Simulation summary

1. MoAlGe (space group F222), (101) surface: DFT (r2SCAN) E_surf 2.1 J/m²
2. monoclinic Sc₃TeS (101) (space group #11): DFT (r2SCAN) E_surf 0.9 J/m²